Simulation summary

| compound | symmetry | case | theory | remark | result |
|---|---|---|---|---|---|
| Ir(111) with a quarter monolayer of O adsorbed at fcc hollows in a (2×2) pattern | - | surface Ir atom (bonded to 9 Ir, and to Cl of the adsorbate; 1.2 Å below the adsorbate-free surface's top heavy atom; one of 2 alike) beside intact adsorbed SiHCl3, surface coverage 0.98 nm⁻² | r2SCAN on r2SCAN+rVV10 geometries | partly dissociated, with a bond stretched by over 18%; at best metastable, as a reacted form is lower | ground-state q_Bader(Ir) 0.09 e; atoms-in-molecules (AIM) charge on Ir with the core vacancy present and its charge counted -0.07 e |
| bare C54-TiSi2(001) | - | surface Ti atom (bonded to 8 Si, and to Cl of the adsorbate; 0.1 Å above the adsorbate-free surface's top heavy atom) beside intact adsorbed MoO2Cl2, coverage 0.64 per nm² | PBEsol ΔSCF on r2SCAN+rVV10 geometries | its lab check passed, but had no case like this; the thin slab distorts; the surface is metastable, as it has a lower form; partly dissociated, with a bond stretched by over 18%; at best metastable, as a reacted form is lower | Ti 2p3/2 CLS relative to the substrate component 0.68 eV |
| the gas-phase reaction La(NEt2)3 → La(NHEt)(NEt2)2 + C2H4 | - | - | CCSD(T)//PBE0-D3(BJ) | not checked against measurements | reaction enthalpy at 298 K 79.7 kJ/mol |
| clean Si(001)-(2×1) surface | - | band of the rock of SbH2 bonded to Si (one mode per cell) at the reacting site after the step SbH3(g) → SbH2* + H* (at the two atoms of one dimer (bare Si and bare Si)), 2.4 nm² supercell | PBEsol | not checked against measurements; the product may have lower forms | I_IR per cell (E ⊥ surface) 6.7 km/mol |
| a free-standing (101) film of 6 cation layers cut from tetragonal (P42/nmc) ZrO2 | - | indexed on a 3.6 × 3.6 × 5.2 Å cell, bare, doped with 1 Ge for Zr per 45 Å² cell, dopants in the middle layers | one-shot HSE06 on r2SCAN+rVV10 orbitals and geometries | not checked against measurements; the k-mesh can miss a band edge | ionisation energy I measured to the upper of the slab's two vacuum levels 7.91 eV; IP (surface with the lower vacuum level) 7.88 eV; E_vac − E_CBM at the surface with the higher vacuum level 2.37 eV; depth of the conduction band minimum below the lower of the two surface vacuum levels 2.34 eV; calculated band gap (counting any surface states) 5.54 eV |
| hydrogen interstitial (H_i) in low-density amorphous InGaZnO4, density 5.24 g/cc | - | 168-atom model no. 6, E_F = E_CBM, chemical potential from ½H2 | DD-PBE0 | a learned potential made the glass; not checked against measurements | formation energy of the charge -1 defect at its most stable site, with only hydrides counted in the -1 state -0.32 eV |
| AlAu | P21/m | Au-rich by 0.2 at.%, β = 92° | r2SCAN + dilute-defect thermodynamics | this method missed its lab check on diffusion in compounds; a lower path may exist | effective activation energy at 300 °C of diffusion by the Au vacancy, formation plus migration (across (100)) 2.64 eV; effective activation energy at 300 °C of diffusion by the Al antisite-vacancy pair, formation plus migration (across (100)) 4.46 eV; effective activation energy at 300 °C of diffusion by the Au antisite-vacancy pair, formation plus migration (across (100)) 1.09 eV; effective activation energy at 300 °C of diffusion by the divacancy, formation plus migration (across (100)) 2.32 eV; effective activation energy at 300 °C of diffusion by the Al interstitial, formation plus migration (across (100)) 3.06 eV |
| ionizing collision of an electron with a free PtCl2(CO) molecule producing PtCl(CO) + Cl⁺ + 2e | - | - | ωB97M-V//ωB97X-D3(BJ) | not checked against measurements | 0 K thermochemical limit for the reaction 15.38 eV |
| gaseous IrMe2 | - | name: dimethyliridium | PBE0-D3(BJ)//ωB97X-D3(BJ) | not checked against measurements | vertical IP 7.88 eV; first adiabatic ionization energy 7.82 eV; E(neutral) − E(anion) with both at the neutral equilibrium geometry 0.85 eV |
| polar orthorhombic (Pca21) Hf0.5Zr0.5O2 with Ge on 6.25% of the cation sites | - | (001) film at +1% biaxial strain, one quasi-random Hf15Zr15Ge2O64 cell, uniform polarization reversal with oxygen crossing the cation planes, through Pbcm | r2SCAN+rVV10 | - | transition-state volume per cation 32.86 Å^3; calculated band gap (at the transition state) 3.84 eV |
| amorphous 2:1:1 indium-gallium-zinc oxide | - | O atom (bonded to 3 In and 1 Zn; 3.56 Å from the defect) at an O vacancy holding one H (charge +1; as H on metal; the missing O was bonded to 2 In and 2 Zn; nearest metals Zn at 2.0 Å, In at 2.2 Å, In at 2.2 Å, Zn at 2.5 Å and Zn at 3.5 Å) | HSE06 on r2SCAN geometries | such values missed their lab check; a learned potential made the glass | C_Q(¹⁷O) -3.14 MHz |
| wurtzite Al0.75Sc0.25N with Zn on 2.08% of the cation sites and Si on 2.08% of the cation sites | - | stress-free, one quasi-random Al34Sc12SiZnN48 cell | r2SCAN+rVV10 | - | effective number of nearest neighbors of Si 4.0; mean bond distance of Si to its bonded neighbours 1.789 angstrom; effective number of nearest neighbors of N 3.8; mean bond distance of N to its bonded neighbours 1.927 angstrom |
| α-alumina | R-3c | vacancy-H pair (Va(Al)–H(i)), q = -1, S = 1/2, approximately C1 symmetry | HSE06 | - | summed spin population Σρ(Al) -0.01 electrons; summed spin population Σρ(H) 0.00 electrons; summed spin population Σρ(O) 1.01 electrons |
| system of two uncharged La atoms in free space | - | lowest-energy electronic solution found, vs. two non-interacting atoms | scalar-relativistic Hartree-Fock | not checked against measurements | energy relative to the separated atoms at R = 0.8 Å 804.6 eV; energy relative to the separated atoms at R = 0.9 Å 518.2 eV; energy relative to the separated atoms at R = 1 Å 349.1 eV; energy relative to the separated atoms at R = 1.1 Å 244.5 eV; energy relative to the separated atoms at R = 1.2 Å 174.6 eV; energy relative to the separated atoms at R = 1.3 Å 125.7 eV |
| adsorbate-free Si(001)-(2×1) strained biaxially by −3.0% in the surface plane | - | reaction Al (second layer) + Si (top layer) → Al (top layer) + Si (second layer) (direct exchange between the top two layers; the two bonded atoms swap places directly, with no adatom or vacancy to help), surface cell area 2.22 nm² | rev-vdW-DF2//r2SCAN+rVV10 | not checked against measurements; its electronic state is in doubt; the reference surface relaxed to a lower form | activation energy E_a 0.90 eV; reverse barrier relative to an intermediate state 1.44 eV |
| freestanding Hf0.5Zr0.5O2 membrane with (001) faces and 6 cation layers, derived from the tetragonal P42/nmc polymorph | - | indexed using lattice parameters 3.6, 3.6 and 5.2 Å, Hf planes alternating with Zr planes, 2 additional peroxidic O per 26 Å² on each of the two surfaces | r2SCAN+rVV10 | the same calculation in HSE06 missed its lab check; the k-mesh can miss a band edge | IE from the bulk valence band edge (two-face mean) 9.40 eV |
| LaNi2Si | R-3m | relaxed using the r2SCAN functional | LAK | - | ballistic conductance per unit area across the (0001) plane 0.366 ×10¹⁵ S/m²; ballistic conductance per unit area across the (10-10) plane 0.733 ×10¹⁵ S/m²; ballistic conductance per unit area across the (11-20) plane 0.718 ×10¹⁵ S/m²; ballistic conductance per unit area across the (10-11) plane 0.732 ×10¹⁵ S/m² |
| the gas-phase dissociative ionization e⁻ + CH2Br → CH2⁺ + Br + 2 e⁻ | - | - | ωB97M-V//ωB97X-D3(BJ) | not checked against measurements | 0 K thermochemical limit for the reaction 13.63 eV |
| Ta(100) substrate with a pseudomorphic Rh coating | - | - | r2SCAN+rVV10 | - | misfit strain ε_m of the film, referenced to its own fcc (100) (tensile positive) 23.0 %; in-plane misfit strain with respect to bcc (100) of the same atomic volume (positive in tension) 9.6 % |
| an extra Na atom in amorphous SiOCN with 11% H | - | charge +1, mean over cells | r2SCAN | the glass is a bond-switching model | Bader charge of Na in the initial state of the migration 0.92 e; total magnetization at the starting point of the migration path 0 μB; closest-atom distance from Na at the starting site for migration 2.42 angstrom; elastic strain energy of the glass network at the start of migration 0.29 eV |
| gaseous NbI5 | - | partial pressure 10 Pa in 100 Pa of N2 | unimolecular rate theory on PBE0-D3(BJ) | the same calculation in ωB97M-V missed its lab check on main-group rates | log10 of an upper bound on the summed rates of all one-step unimolecular decomposition channels in s⁻¹ at 100 °C -2.2; log10 of an upper bound on the summed rates of all one-step unimolecular decomposition channels in s⁻¹ at 200 °C 0.9; log10 of an upper bound on the summed rates of all one-step unimolecular decomposition channels in s⁻¹ at 300 °C 2.7; log10 of an upper bound on the summed rates of all one-step unimolecular decomposition channels in s⁻¹ at 400 °C 3.9; temperature for an upper-limit total one-step unimolecular decomposition rate of 0.01 s⁻¹ 105 °C |
| fragmentation of an isolated Mn(OH)(CO)3 molecule into Mn(OH)(CO)2⁻ and CO upon electron attachment | - | - | ωB97M-V//ωB97X-D3(BJ) | not checked against measurements; the double hybrid and the other functionals disagree; a ground state's spin is unsure; spin-contaminated | 0 K thermochemical limit for the reaction -0.31 eV |
| Al substituting for Co at the Σ11 (113)[1-10] symmetric tilt grain boundary in fluorite CoSi2 | - | one solute atom per 0.94 nm² | PBEsol | not checked against measurements | solute segregation energy to the energetically preferred site from a substitutional site in bulk CoSi2 (negative if bound) -0.92 eV |
| BPSG (Si28B6P4O75 model, Si:B:P = 14:3:2) | - | one CH4 molecule, static geometry at the minimum-energy site of one simulation cell, centre 2.91 Å from the closest atom of the guest-free glass, closest contact H···O = 2.40 Å | r2SCAN+rVV10 | the glass is a bond-switching model | 13th highest harmonic normal-mode frequency of the gas species with the glass network fixed 120 cm⁻¹ |